## Al3InP4 (P-43m), Mo-for-In substitution (MoIn), ordered alloy, elemental reference states for all atomic chemical potentials
r2SCAN with HSE06 band edges results
remark: not checked against measurements
formation energy ΔEf with the Fermi level at the center of the bandgap: 2.05 eV
energetically most favorable charge state, Fermi level halfway between VBM and CBM: 1 e

## Al3As4In (P-43m), Pt-for-In substitution (PtIn), ordered phase of the alloy, optimal growth conditions for incorporation, chemical potentials of -1.24 eV (Pt) and -0.51 eV (In) relative to their elemental references
r2SCAN with HSE06 band edges results
remark: not checked against measurements
formation energy ΔEf with the Fermi level at the center of the bandgap: 2.78 eV